Simulation summary

## monoclinic hafnium oxide in No. 14
DFT-PBEsol results
computed energy gap: 3.96 eV
lab value: band gap = 5.7 eV (monoclinic)

## HZO (HfZrO$_4$) in No. 115, +0.5% biaxial strain in the (001) plane
DFT-PBEsol results
computed energy gap: 4.12 eV